Computed values

LaW2As5 (P21/c) by r²SCAN+rVV10 => energy of formation -0.45 eV/atom
CoMn2O5 (P21) by r²SCAN+U => energy of formation -1.68 eV/atom
Pb3O2 (P4/nmm) by r²SCAN+rVV10 => energy of formation -0.93 eV/atom
AgZn3ScSe5 (Pmn21) by r²SCAN+rVV10 => energy of formation -0.96 eV/atom
Cu2MoO4 (R-3) by r²SCAN+U+rVV10 => energy of formation -1.28 eV/atom
Nd2Tb4O8(O2) (Cm) by r²SCAN => energy of formation -3.53 eV/atom
Au2MoO4 (P2/c) by r²SCAN => energy of formation -1.17 eV/atom
ordered Mg0.6Cd0.4O (P21/m) by r²SCAN => energy of formation -2.23 eV/atom
Sr2NiGa5Si (Cmcm) by r²SCAN => energy of formation -0.50 eV/atom
FeInO3 (R3m) by r²SCAN+U => energy of formation -1.80 eV/atom
SrTi3Au5 (P21/m) by r²SCAN => energy of formation -0.52 eV/atom
MoAl (P4/nmm), spin-unpolarized by r²SCAN => energy of formation -0.25 eV/atom
In4C (P-43m) by r²SCAN => energy of formation 0.61 eV/atom
MgCo2Sn (Fm-3m) by r²SCAN => energy of formation 0.04 eV/atom
HgGeSb2 (I-42d) by r²SCAN+rVV10 => energy of formation 0.10 eV/atom
NbNF2 (Pbca) by r²SCAN+rVV10 => energy of formation -2.47 eV/atom
Cu4PtO5 (C2/m) by r²SCAN+U+rVV10 => energy of formation -0.68 eV/atom
FeZrO4 (P4/mmm) by r²SCAN+U => energy of formation -2.30 eV/atom
α′-Ga2S3 (Cc), spin-unpolarized by r²SCAN+rVV10 => energy of formation -0.82 eV/atom; vs experiment: Ga2S3 (Cc): formation enthalpy -1.065 eV/atom (298 K)
rock-salt AgBr (Fm-3m) by r²SCAN => energy of formation -0.46 eV/atom; vs experiment: formation enthalpy -101 kJ/mol, or -0.523 eV/atom (298 K)
Cs2Pt4Zn3 (Ibam) by r²SCAN => energy of formation -0.08 eV/atom
Al2RuO6 (Pnma) by r²SCAN => energy of formation -2.11 eV/atom
Y2AgCuO4 (R-3m) by r²SCAN => energy of formation -2.54 eV/atom
Sr2Mg2SiN4 (P-1) by r²SCAN => energy of formation -0.99 eV/atom
orpiment (As2S3) by r²SCAN+rVV10 => energy of formation -0.17 eV/atom; vs experiment: formation enthalpy -83 kJ/mol (orpiment, single crystal, 298 K)
CuZrO3 (P21/m) by r²SCAN => energy of formation -2.41 eV/atom
ZrO (P63/mcm), spin-unpolarized by r²SCAN => energy of formation -2.78 eV/atom
GaHfN2 (Cm) by r²SCAN => energy of formation -1.25 eV/atom
Mg2CoCu3 (P-43m) by r²SCAN => energy of formation -0.06 eV/atom
MnAl3Ge (Pmm2) by r²SCAN => energy of formation -0.09 eV/atom
Re4Ge3 (I-43d) by r²SCAN => energy of formation 0.56 eV/atom
Ga2CrO5 (P2/m) by r²SCAN+U => energy of formation -2.11 eV/atom